crystal & space group & system & experiment & theory & remark & result \\
\hline
wurtzite InSb & P63mc & +0.8% uniaxial strain along [1-100] & - & PET-OMat-S (machine-learned potential) & - & frequency of the lowest Γ-point optical mode (negative values denote imaginary frequencies) 30.20 cm-1 \\
Ce$_2$S$_2$Te & P-3m1 & - & - & SevenNet-0 (machine-learned potential) & - & frequency of the lowest Γ-point optical mode (negative values denote imaginary frequencies) 66.66 cm-1 \\
Ga$_3$PSb$_2$ & I-4m2 & same cell size and shape as In$_3$PSb$_2$ & - & r2SCAN & - & frequency of the lowest Γ-point optical mode (negative values denote imaginary frequencies) 60.90 cm-1 \\
1T-PtSe$_2$ & P-3m1 & ε$_{biax}$ = +2% in the (0001) plane & - & vdW-DF-cx & - & frequency of the lowest Γ-point optical mode (negative values denote imaginary frequencies) 156.5 cm-1 \\
trigonal Te & P3121 & -1% biaxial strain in the (0001) plane & - & CHGNet 0.3.0 (machine-learned potential) & doubtful: it relaxed to a cell whose proportions differ from the given one's by over 8% & frequency of the lowest Γ-point optical mode (negative values denote imaginary frequencies) 17.07 cm-1 \\
Zr$_2$TaN$_3$ & I4/mmm & - & - & PET-OMat-S (machine-learned potential) & - & frequency of the lowest Γ-point optical mode (negative values denote imaginary frequencies) 44.75 cm-1 \\
NbCuS$_3$ & R3c & - & - & MACE-MPA-0+D3(BJ) (machine-learned potential) & - & frequency of the lowest Γ-point optical mode (negative values denote imaginary frequencies) 19.49 cm-1 \\
Hf$_2$YCsO$_6$ & P4/mmm & - & - & MACE-MPA-0 (machine-learned potential) & - & frequency of the lowest Γ-point optical mode (negative values denote imaginary frequencies) -156.4 cm-1 \\
InCu & P4/mmm & - & - & PET-MAD-S 1.6 (machine-learned potential) & - & frequency of the lowest Γ-point optical mode (negative values denote imaginary frequencies) 105.5 cm-1 \\
YZrCl2 & - & sheet, +2.4% biaxial strain in its plane & - & r2SCAN & - & frequency of the lowest Γ-point optical mode (negative values denote imaginary frequencies) 77.41 cm-1 \\
GeSi$_2$ & I-4m2 & ε$_{biax}$ = +0.5% in the (001) plane & - & LDA & - & frequency of the lowest Γ-point optical mode (negative values denote imaginary frequencies) 94.82 cm-1 \\
ordered KCl$_{0.5}$Br$_{0.5}$ & R-3m & ε_[11-20] = -1.5%, uniaxial & - & PBE & - & frequency of the lowest Γ-point optical mode (negative values denote imaginary frequencies) 79.95 cm-1 \\
ordered Cd$_{0.5}$Hg$_{0.5}$Se & P-4m2 & ε$_{biax}$ = +0.5% in the (001) plane & - & Stillinger-Weber (force field) & - & frequency of the lowest Γ-point optical mode (negative values denote imaginary frequencies) 82.20 cm-1 \\
AlGaNP & P3m1 & - & - & r2SCAN+rVV10 & - & frequency of the lowest Γ-point optical mode (negative values denote imaginary frequencies) 116.8 cm-1 \\
Pb$_2$TiO$_6$ & C222 & - & - & r2SCAN & - & frequency of the lowest Γ-point optical mode (negative values denote imaginary frequencies) -73.32 cm-1 \\
Al$_3$As$_2$Sb & P3m1 & - & - & LDA & - & frequency of the lowest Γ-point optical mode (negative values denote imaginary frequencies) 51.58 cm-1 \\
MoVGeSi$_3$ & Amm2 & - & - & PET-OMat-S (machine-learned potential) & - & frequency of the lowest Γ-point optical mode (negative values denote imaginary frequencies) 171.8 cm-1 \\
Ta$_2$O$_5$ & Cmmm & ε_[010] = -1%, uniaxial & unstrained Ta2O5 (phase not stated): electronic permittivity = 4.84 (from refractive index squared), refractive index = 2.24 (single crystal, at 514.5 nm) & PBE & - & frequency of the lowest Γ-point optical mode (negative values denote imaginary frequencies) -36.33 cm-1; mean high-frequency relative permittivity 5.464; n$_{avg}$ (long-wavelength limit, mean over directions) 2.338 \\
wurtzite ZnS & - & hexagonal wurtzite as starting point & ZnS (phase not stated): refractive index = 2.4 (approximate); ZnS (wurtzite, P63mc): size of the birefringence = 0.004 (single crystal, at 1400 nm); ZnS (zincblende, F-43m): electronic permittivity = 5 & r2SCAN & - & frequency of the lowest Γ-point optical mode (negative values denote imaginary frequencies) 71.91 cm-1; mean high-frequency relative permittivity 5.381; n$_{avg}$ (long-wavelength limit, mean over directions) 2.320; n$_e$ − n$_o$ 0.024 \\
Li$_2$SbNbO$_6$ & R-3 & ε_[0001] = -0.75%, uniaxial & - & MACE-MPA-0 (machine-learned potential) & - & frequency of the lowest Γ-point optical mode (negative values denote imaginary frequencies) 136.2 cm-1 \\
AlB$_3$N$_2$As$_2$ & Cm & - & - & GFN1-xTB (tight binding) & - & frequency of the lowest Γ-point optical mode (negative values denote imaginary frequencies) -59.75 cm-1 \\
ordered LiCl$_{0.8}$Br$_{0.2}$ & I4/mmm & - & - & r2SCAN+rVV10 & - & frequency of the lowest Γ-point optical mode (negative values denote imaginary frequencies) 67.07 cm-1 \\
cubic ZrBaO$_3$ & - & ε_[111] = +1.2%, uniaxial & - & PET-MAD-S 1.6 (machine-learned potential) & - & frequency of the lowest Γ-point optical mode (negative values denote imaginary frequencies) 95.01 cm-1 \\
SnPbTe$_2$ & P4/mmm & - & - & vdW-DF & - & frequency of the lowest Γ-point optical mode (negative values denote imaginary frequencies) -49.34 cm-1 \\